First-principles data

A Cl atom (in Cl2In; bonded to In, and to Si of the surface) of reacted InCl3 (split into Cl2In (on Co and Si) and Cl (on Co and Si)) on clean CoSi2(111) surface with Si–Co–Si trilayer termination (coverage 0.91 per nm²) was studied in RPBE ΔSCF on r2SCAN+rVV10 geometries (remark: its lab check passed, but had no case like this; other products may be lower), where its Cl 2p3/2 core-level binding energy relative to E_F (calibrated against one experimental peak) equals 198.63 eV.
Within r2SCAN ΔSCF on r2SCAN+rVV10 geometries, a Cl atom (no bond to the surface; accepting 3 H bonds from O) of reacted HfCl4 (split into Cl3Hf (on O) and Cl (with no bond to the surface)) on AlN(0001), with OH on three in four of the top Al atoms and H2O on the rest (coverage 1.00 per nm²) (remark: its lab check passed, but had no case like this; the slab has an unscreened polarization field; the surface is metastable, as it has a lower form; the slab's own field lowers the top's lines by roughly 0.55 eV against the substrate's; other products may be lower) is found to have a Cl 2p3/2 binding energy (referenced to the vacuum level of the adsorbate-free surface, calibrated to one measured line) of 202.14 eV.